At the r²SCAN+rVV10 level, melt-quenched amorphous Al₀.₅₉Sr₀.₃₁Si₀.₁O₁.₃₉₅ (remark: a learned potential made the glass) shows an electronic dielectric constant of 2.73 and a static dielectric constant of 9.20. According to r²SCAN+rVV10, melt-quenched amorphous Si₀.₃₈Hf₀.₃₆La₀.₂₆O₁.₈₇ (remark: a learned potential made the glass) has an electronic dielectric constant of 3.47 and a static dielectric constant of 13.7.